With CCSD(T)//ωB97X-D3(BJ), we obtain for dissociative electron attachment to gas-phase V(SH)₃ producing V(SH)₂⁻ and SH (remark: not checked against measurements; some of this molecule's thresholds have a large triples correction) a thermodynamic threshold energy at 0 K of 1.39 eV.
With B2GP-PLYP-D3(BJ)//ωB97X-D3(BJ), we obtain for the gas-phase dissociative electron attachment e⁻ + MoCl5(SMe) → MoCl5⁻ + SMe (remark: not checked against measurements) a thermodynamic threshold energy at 0 K of -3.15 eV.
Calculations on the gas-phase electron-impact dissociative ionization e + FeF(CO) → FeF⁺ + CO + 2e with r2SCAN-D4//ωB97X-D3(BJ) (remark: not checked against measurements) yield a thermodynamic threshold energy at 0 K of 10.16 eV.
With ωB97M-V//ωB97X-D3(BJ), we obtain for the gas-phase ion-pair formation e⁻ + TiCpF → TiCp⁺ + F⁻ + e⁻ (remark: not checked against measurements) a thermodynamic threshold energy at 0 K of 8.83 eV.
Calculations on the gas-phase dissociative electron attachment e⁻ + FeOF → FeO + F⁻ with r2SCAN-D4//ωB97X-D3(BJ) (remark: not checked against measurements; a ground state's spin is unsure) yield a thermodynamic threshold energy at 0 K of 1.73 eV.
Calculations on the gas-phase fragmentation of Si₂H₅(NiPr₂) into separated NiPr₂⁺ (isomerized) and Si₂H₅⁻ ions by inelastic electron scattering (parent molecule: (diisopropylamino)disilane) with r2SCAN-D4//ωB97X-D3(BJ) (remark: not checked against measurements) yield a thermodynamic threshold energy at 0 K of 6.80 eV.
With PBE0-D3(BJ)//ωB97X-D3(BJ), we obtain for the gas-phase ion-pair formation e⁻ + InMe2(CF3) → InMe(CF3)⁺ + CH3⁻ + e⁻ (remark: not checked against measurements) a thermodynamic threshold energy at 0 K of 9.41 eV.
With B2GP-PLYP-D3(BJ)//ωB97X-D3(BJ), we obtain for the dissociation of an isolated GeH(GeH₃) molecule into Ge(GeH₃) and H⁻ upon capture of a free electron (remark: not checked against measurements) a thermodynamic threshold energy at 0 K of 2.30 eV.
With B2GP-PLYP-D3(BJ)//ωB97X-D3(BJ), we obtain for the gas-phase dissociative electron attachment e⁻ + CuH(dmap) → CuH⁻ + dmap (dmap: 1-dimethylamino-2-propoxo) (remark: not checked against measurements) a thermodynamic threshold energy at 0 K of 1.96 eV.
With r2SCAN-D4//ωB97X-D3(BJ), we obtain for the gas-phase ion-pair formation e⁻ + Zr(NH2)2(NMe2) → Zr(NH2)(NMe2)⁺ + NH2⁻ + e⁻ (remark: not checked against measurements) a thermodynamic threshold energy at 0 K of 9.45 eV.
With PBE0-D3(BJ)//ωB97X-D3(BJ), we obtain for the gas-phase dissociative ionization e⁻ + BH2I → BH2 + I⁺ + 2 e⁻ (remark: not checked against measurements) a thermodynamic threshold energy at 0 K of 14.08 eV.
Calculations on O-atom loss on electron ionization of gaseous HfOF₂ (products: HfF₂⁺ + O + 2 e⁻) with ωB97M-V//ωB97X-D3(BJ) (remark: not checked against measurements) yield a thermodynamic threshold energy at 0 K of 14.50 eV.
Calculations on the gas-phase dissociative electron attachment e⁻ + Ti(CH2SiMe3)Cl3 → Ti(CH2SiMe3)Cl2⁻ + Cl with B2GP-PLYP-D3(BJ)//ωB97X-D3(BJ) (remark: not checked against measurements) yield a thermodynamic threshold energy at 0 K of 2.78 eV.
Calculations on the gas-phase dissociative ionization e⁻ + SnMe(vinyl) → Sn(vinyl)⁺ + CH3 + 2 e⁻ with ωB97M-V//ωB97X-D3(BJ) (remark: not checked against measurements) yield a thermodynamic threshold energy at 0 K of 9.08 eV.
With ωB97M-V//ωB97X-D3(BJ), we obtain for the gas-phase EI fragmentation Mn₂(CO)₁₀ + e⁻ → [Mn(CO)₅]⁺ + Mn(CO)₅ + 2e⁻ (remark: far from the other functionals; the double hybrid and the other functionals disagree) a thermodynamic threshold energy at 0 K of 8.70 eV.
Calculations on the gas-phase dissociative ionization e⁻ + Si(nPr)Cl → SiCl + nPr⁺ (rearranged) + 2 e⁻ with ωB97M-V//ωB97X-D3(BJ) (remark: not checked against measurements) yield a thermodynamic threshold energy at 0 K of 10.11 eV.
Calculations on the gas-phase dissociative electron attachment e⁻ + SiF3(OSiMe3) → SiF2(OSiMe3)⁻ + F with ωB97M-V//ωB97X-D3(BJ) (remark: not checked against measurements) yield a thermodynamic threshold energy at 0 K of 4.86 eV.
Calculations on the reaction BF(NH₂)₂(g) + e⁻ → B(NH₂)₂⁻(g) + F(g) with ωB97M-V//ωB97X-D3(BJ) (remark: not checked against measurements) yield a thermodynamic threshold energy at 0 K of 7.22 eV.
With B2GP-PLYP-D3(BJ)//ωB97X-D3(BJ), we obtain for the gas-phase dissociative electron attachment e⁻ + RhBr2 → RhBr + Br⁻ (remark: not checked against measurements) a thermodynamic threshold energy at 0 K of -0.81 eV.
Calculations on dissociative electron ionisation of an isolated WO(NH₂) molecule giving neutral W(NH₂), O⁺ and 2 outgoing electrons with ωB97M-V//ωB97X-D3(BJ) (remark: not checked against measurements; a ground state's spin is unsure) yield a thermodynamic threshold energy at 0 K of 20.97 eV.
With PBE0-D3(BJ)//ωB97X-D3(BJ), we obtain for the gas-phase dissociative ionization e⁻ + Mg(NH2)(OtBu) → Mg(OtBu) + NH2⁺ + 2 e⁻ (remark: not checked against measurements) a thermodynamic threshold energy at 0 K of 14.43 eV.
Calculations on the gas-phase dissociative ionization e⁻ + InCl2(NEtMe) → InCl(NEtMe)⁺ (rearranged) + Cl + 2 e⁻ with r2SCAN-D4//ωB97X-D3(BJ) (remark: not checked against measurements) yield a thermodynamic threshold energy at 0 K of 10.86 eV.
With PBE0-D3(BJ)//ωB97X-D3(BJ), we obtain for the gas-phase ion-pair formation e⁻ + MoCpF2 → MoCpF⁺ + F⁻ + e⁻ (remark: not checked against measurements; a ground state's spin is unsure) a thermodynamic threshold energy at 0 K of 8.10 eV.
With r2SCAN-D4//ωB97X-D3(BJ), we obtain for the gas-phase ion-pair formation e⁻ + ZnCl(Me-amd) → ZnCl⁻ + Me-amd⁺ (rearranged) + e⁻ (Me-amd: N,N'-dimethylacetamidinato) (remark: not checked against measurements) a thermodynamic threshold energy at 0 K of 9.72 eV.